Compound; Case; Functional; Equilibrium length of the product's newly created H-Ga bond [Å]
GaP(110) slab, otherwise clean; "reaction Ga(C2H5)2* → GaC2H5* + H* + C2H4(g) (β-hydride elimination; the group's β H atom goes to a surface Ga atom that is three or more bonds from its site) at two bonded surface atoms (Ga-H and P-Ga(C2H5)2), 1.25 nm² cell"; r2SCAN+rVV10; 1.99